Calculated properties

CaSiN2 in Pbca, on the r2SCAN structure by DD-r2SCANH → calculated smallest direct gap 5.56 eV; vs expt.: optical gap = 4.16 eV (orthorhombic, approximate value, diffuse reflection spectrum)
orthorhombic CuRb2S4V in Fddd by MS2 → calculated smallest direct gap 1.80 eV